First-principles data

Formula; Space group; Case; Theory; Result
m-hafnium(IV) oxide; -; (010) in-plane biaxial strain of -2%; PBEsol; "strain energy per atom 8.143 meV/atom; ⟨σ_∥⟩ (tension positive) -5.582 GPa"
InY2RbS4; P-6m2, No. 187; (11-20) in-plane biaxial strain of -1%; r2SCAN; "strain energy per atom 1.564 meV/atom; ⟨σ_∥⟩ (tension positive) -0.952 GPa"
TiAl3-type Ni3Ta; -; (100) in-plane biaxial strain of +1.2%; EAM (force field); "strain energy per atom 2.318 meV/atom; ⟨σ_∥⟩ (tension positive) 2.522 GPa"
BiMgRb; P4/nmm, No. 129; (110) in-plane biaxial strain of -1.5%; TPSS; "strain energy per atom 2.105 meV/atom; ⟨σ_∥⟩ (tension positive) -0.626 GPa"
barium metagermanate (BaGeO3); R-3, No. 148; (11-20) in-plane biaxial strain of +0.5%; r2SCAN; "strain energy per atom 0.346 meV/atom; ⟨σ_∥⟩ (tension positive) 0.782 GPa"
Ge2Si; P3m1; -2.25% biaxial strain in the (0001) plane; GFN1-xTB (tight binding); "strain energy per atom 11.95 meV/atom; ⟨σ_∥⟩ (tension positive) -3.690 GPa"
SnAgCsCl6; P312, No. 149; strained +2.25% in shear between [11-20] and [1-100]; PET-MAD-S 1.6 (machine-learned potential); "strain energy per atom 0.168 meV/atom; σ_shear 0.079 GPa"
orthorhombic osmium diboride; Pmmn, No. 59; (001) in-plane biaxial strain of +1%; PET-OMat-S (machine-learned potential); "strain energy per atom 3.440 meV/atom; ⟨σ_∥⟩ (tension positive) 5.809 GPa"